| Formula | Case | Theory | Remark | ¹⁷⁷Hf Fermi contact hyperfine interaction [MHz] | Dipolar ¹⁷⁷Hf hyperfine coupling constant T (A∥ = a_iso + 2T) [MHz] |
|---|---|---|---|---|---|
| m-hafnium(IV) oxide | barium-titanium pair (Ba_Hf–Ti_Hf), charge -1, spin 1/2, about C1 symmetry, nucleus: Hf with 7 O at 2.01 to 2.32 Å, 2.11 Å from the atom with the most spin | DD-PBE0 on HSE06 geometries | this charge is never the stable one; the isotropic part lacks core polarization | -13.6 | -0.49 |